{"formula": "Li3SbNi2O6", "sg": "C2/m", "case": "(010) surface, 13.4 Å film", "xc": "LDA+U", "conduction band minimum below the vacuum level [eV]": 3.40}
{"formula": "LuPO4(001) surface", "sg": "I4_1/a", "case": "11.0 Å thick film", "xc": "DFT-r2SCAN", "conduction band minimum below the vacuum level [eV]": 1.88}
{"formula": "Y2O2BrI", "sg": "P4mm", "case": "free-standing 2D crystal, 1 monolayer", "xc": "MS0", "remark": "doubtful", "conduction band minimum below the vacuum level [eV]": 2.37}
{"formula": "Ca2MgAsSb(100) surface", "sg": "Cmc2_1", "case": "8.8 Å thick film", "xc": "HSE12s+SOC", "conduction band minimum below the vacuum level [eV]": 2.88}
{"formula": "Fr2VOF5", "sg": "I4mm", "case": "(100) surface, 6.3 Å film", "xc": "DFT-HSE06", "conduction band minimum below the vacuum level [eV]": 3.63}
{"formula": "Zn2NBr(100) surface", "sg": "Pna2_1", "case": "15.5 Å thick film", "xc": "SOGGA", "conduction band minimum below the vacuum level [eV]": 4.13}
{"formula": "Y4AlCl5(010) surface", "sg": "C2/m", "case": "7.5 Å thick film", "xc": "AM05", "conduction band minimum below the vacuum level [eV]": 2.61}
{"formula": "BaI4(100) surface", "sg": "P-1", "case": "11.5 Å thick film", "xc": "DFT (LDA)", "conduction band minimum below the vacuum level [eV]": 4.70}
{"formula": "ScSe2", "case": "neutral point defect V_Se (4-fold site) in a sheet, supercell of 36 atoms", "xc": "DFT-r2SCAN", "conduction band minimum below the vacuum level [eV]": 4.36}
{"formula": "Ge5S2Se2Te(010) surface", "sg": "Cm", "case": "7.8 Å thick film", "xc": "DFT-HSE06", "conduction band minimum below the vacuum level [eV]": 3.90}
{"formula": "InSbSe3", "sg": "Cmc2_1", "case": "free-standing 2D crystal, 2 monolayers", "xc": "HSE06+D3", "conduction band minimum below the vacuum level [eV]": 4.59}
{"formula": "InHBr", "sg": "C2/m", "case": "(010) surface, 13.1 Å film", "xc": "DFT-PBEsol", "conduction band minimum below the vacuum level [eV]": 3.27}